Calculations on CoAl4 [Cmmm] with DFT-r2SCAN yield a free-carrier plasma energy without interband screening of 4.72 eV, a minimum unscreened plasma energy over polarizations of 3.73 eV, an energy of the lowest-lying plasmon of 17.10 eV, a plasmonic quality factor −ε1/ε2 at 633 nm of 0.05, a solar-weighted absorptance of an optically thick sample of 41 % and a VLT (10 nm film) of 16 %.
With DFT-r2SCAN, we obtain for Ca3Zn9Ge2 [Immm] an ε2^inter(3 eV) of 13 and an ε2^inter(5 eV) of 5.1.